* tetragonal Cu4TiTe4 [No. 121]: hybrid DFT (HSE06) theoretical widest gap near the Fermi level 1.588 eV, theoretical gap between filled and empty levels 1.588 eV
* cubic CrIr3 [No. 221], Pt incorporated on the Cr sublattice, Pt doping level: 11.1%: PBEsol+DMFT largest lasting moment of a d shell in the paramagnet 0.993 μB, largest instantaneous moment of a d shell 2.285 μB